Simulation summary

RuCo2NiAl4 (P4/mmm), neutral N interstitial, 32-atom cell, from the pure elements by PET-OMat-S (machine-learned potential) => formation energy 1.37 eV